DFT-r2SCAN gives Nb6Mn6Ge4BAs in P-62m a magnetic moment of 0.0 Bohr magnetons per atom.
r2SCAN+rVV10 gives NaZnIn3Bi4 in P-43m a magnetic moment of 0.0 Bohr magnetons per atom.
r2SCAN+rVV10 gives BiAl2Se5 in P-1 a magnetic moment of 0.0 Bohr magnetons per atom.
DFT-r2SCAN gives Sc2ZrTaN5 in C2/m a magnetic moment of 0.0 Bohr magnetons per atom.
r2SCAN+U predicts that Ba2BiGaO5 in P21 has a magnetic moment of 0.0 Bohr magnetons per atom.
DFT-r2SCAN gives Gd2MgO4 in Pbam a magnetic moment of 0.0 Bohr magnetons per atom.
DFT-r2SCAN predicts that Fe2NiSb2 in P-6m2 has a magnetic moment of 0.0 Bohr magnetons per atom.
r2SCAN+U gives NiFe2SiO6 in Pna21 a magnetic moment of 0.2 Bohr magnetons per atom.
DFT-r2SCAN gives GeTaO4 in Cc a magnetic moment of 0.0 Bohr magnetons per atom.
DFT-r2SCAN gives CuCrSnSe4 in Imma a magnetic moment of 0.0 Bohr magnetons per atom.
r2SCAN+rVV10 gives sulfur dioxide (SO2) in Aea2 a magnetic moment of 0.0 Bohr magnetons per atom.
r2SCAN+rVV10 predicts that BiNbSb2Te6 in C2/m (remark: the magnetic order is undecided) has a magnetic moment of 0.2 Bohr magnetons per atom.
DFT-r2SCAN predicts that TiMoSi2 in Pmc21 has a magnetic moment of 0.0 Bohr magnetons per atom.
r2SCAN+U+rVV10 gives AuCr2SbO4 in P21/c a magnetic moment of 0.0 Bohr magnetons per atom.
DFT-r2SCAN gives ScBeCH in P63mc a magnetic moment of 0.0 Bohr magnetons per atom.
r2SCAN+U gives AlV(BO3)2 in R-3 (remark: the magnetic order is undecided) a magnetic moment of 0.2 Bohr magnetons per atom.